DFT results

[r²SCAN+rVV10] orthorhombic Pd2S (space group Immm): formation energy = -0.06 eV atom⁻¹
[r2SCAN] monoclinic Mo2SiO6 (space group P21/c): formation energy = -2.28 eV atom⁻¹
[r2SCAN] monoclinic LiSm2YTe5 (space group C2/m): formation energy = -1.62 eV atom⁻¹
[r2SCAN] orthorhombic YMgTiN3 (space group Pnma): formation energy = -1.45 eV atom⁻¹
[r2SCAN] hexagonal MgBe2AlP3 (space group P63): formation energy = -0.53 eV atom⁻¹
[r2SCAN] monoclinic VMoCoAgZnSi (space group Pm): formation energy = -0.16 eV atom⁻¹
[r²SCAN+rVV10] trigonal CoHf2Se6 (space group P-3m1): formation energy = -1.11 eV atom⁻¹
[r2SCAN] tetragonal BeF2 (beryllium fluoride) (space group I-42d): formation energy = -3.50 eV atom⁻¹ [experiment: BeF2 (phase not stated): formation enthalpy = -1051.9 kJ/mol (298 K)]
[r²SCAN+rVV10] tetragonal Ba2Bi (space group I4/mmm): formation energy = -1.01 eV atom⁻¹
[r²SCAN+rVV10] orthorhombic MgSiTeO5 (space group P212121): formation energy = -2.26 eV atom⁻¹
[r²SCAN+rVV10] monoclinic SnSb2Se3S (space group P21/m): formation energy = -0.34 eV atom⁻¹
[r²SCAN+U+rVV10] trigonal BiCoGaO6 (space group P321): formation energy = -1.23 eV atom⁻¹